DFT results

[HSE06 hybrid DFT] ordered SnSe₀.₅Te₀.₅, atomically thin sheet: CBM depth below vacuum = 3.48 eV
[r2SCAN meta-GGA] USbAsO6, sheet, +2% biaxial strain in its plane (remark: doubtful): CBM depth below vacuum = 4.31 eV